Calculated properties

We ran hybrid DFT (HSE06) on a defect pair of a substitutional indium impurity and a substitutional indium impurity in diamond cubic silicon (charge -1, spin 1/2, about D3d symmetry, nucleus: Si with 3 Si at 2.33 to 2.34 Å and 1 In at 2.51 Å, 2.51 Å from the atom with the most spin, mean of 6 alike) and found that its net spin on the atom (in its Voronoi cell) is 0.030 electrons, its net s spin on the atom (in its PAW sphere) is 0.001 electrons, its net p spin on the atom (in its PAW sphere) is 0.008 electrons and its net d spin on the atom (in its PAW sphere) is 0.002 electrons.